formula	symmetry	functional	formation energy [eV/atom]
hexagonal La3RhIn3Si2 (lanthanum rhodium indium silicide)	P-62m	r2SCAN	-0.77